| Formula | System | Theory | Remark | d$_{min}$(Ta–Ta) [Å] | Longest Ta-Ta bond distance [Å] | d(Ta–F_ads) [Å] |
|---|---|---|---|---|---|---|
| pristine tantalum (110) substrate | surface Ta atom (bonded to 10 Ta, and to F of the adsorbate; 0.1 Å above the adsorbate-free surface's top heavy atom; one of 5 alike) beside reacted NF3 (split into N (on Ta) and 3 × F (on Ta)), 0.81 nm⁻² coverage | r2SCAN+rVV10 | other products may be lower | 2.75 | 3.44 | 2.09 |